DFT results

alpha-quartz silicon(IV) oxide, B_i center, charge +2, spin 1/2, about C1 symmetry, nucleus: O with 2 Si at 1.61 to 1.62 Å, 3.14 Å from the atom with the most spin | HSE (remark: this charge is never the stable one) | ¹⁷O hyperfine coupling (A_xx + A_yy + A_zz)/3 -15.7 MHz | axial component of the ¹⁷O hyperfine tensor, (A∥ − A_iso)/2 -2.11 MHz | eQV_zz/h at the ¹⁷O nucleus -5.35 MHz | asymmetry parameter η 0.27 | N↑ − N↓ in the atom's Voronoi cell 0.023 electrons | s-orbital spin population in the atom's PAW sphere 0.002 electrons
monoclinic HfO2 [P21/c], interstitial Mo, charge +1, spin 1/2, about C1 symmetry, nucleus: O with 3 Hf at 2.03 to 2.12 Å, 2.93 Å from the atom with the most spin | r²SCAN on HSE06 geometries (remark: in a test radical the isotropic part was over 25% off the all-electron value) | ¹⁷O hyperfine coupling (A_xx + A_yy + A_zz)/3 -19.5 MHz | axial component of the ¹⁷O hyperfine tensor, (A∥ − A_iso)/2 -3.88 MHz